First-principles data

| Crystal | Space group | Case | Functional | Work function Φ [eV] |
|---|---|---|---|---|
| InGa4Bi(11-20) slab | No. 191 | 4.7 Å slab | PBEsol+D3 | 4.35 |